{"formula": "GaAs", "case": "boron–arsenic complex (BGa–AsGa), Cs-symmetric defect, net charge +2", "xc": "DFT-r2SCAN", "B–As separation averaged over 4 neighbours of the defect's boron atom (64-site supercell, single-k-point sampling) [Å]": 2.176, "net μ_spin [μB]": 0}